With LDA, we obtain for hexagonal calcium iridate (P6_322, no. 182) an electronic DOS in a window of about ±0.2 eV centered on the Fermi energy of 0.533 states/eV per atom.
With LDA, we obtain for cubic MnCo2Pb (Fm-3m, no. 225) a calculated bandgap energy of 0.00 eV.